LDA on r2SCAN+rVV10 geometries gives a free-standing (011) slab of polar orthorhombic (Pca21) HfO₂ with 8 cation layers ([001] polar axis, 1×2 in-plane supercell, 1 extra O²⁻ on the positive surface and 1 missing from the negative surface per 74 Å²) (remark: not checked against measurements; rough, as the bare film leaves this phase) a reaction energy per pair of charges placed on the surfaces, relative to the clean slab (negative if favourable) of 2.079 eV.
HSE06 on r2SCAN+rVV10 geometries predicts that a free-standing (011) slab of polar orthorhombic (Pca21) Hf₀.₅Zr₀.₅O₂ with 8 cation layers (polar axis c, Hf and Zr in alternate planes, with 1 × (O replaced by N on the positive face and H⁺ added on the negative face) per 37 Å² cell) (remark: not checked against measurements; rough, as the bare film leaves this phase) has a formation energy per surface charge pair from the bare film and NH₃, with H₂O as byproduct (negative values are favorable) of 2.318 eV.
one-shot HSE06 on r2SCAN+rVV10 orbitals and geometries gives a free-standing (011) slab of polar orthorhombic (Pca21) ZrO₂ with 8 cation layers (polar axis along c, 1 × (O → 2 Cl) per face per 38 Å² cell, face polarity as cut) (remark: not checked against measurements; the film left that phase as it relaxed, and what it became depends on the search; rough, as the bare film leaves this phase) a ΔE_rxn per O exchanged for 2 Cl (clean-slab reference, HCl consumed, H₂O formed, negative if favored) of -1.486 eV.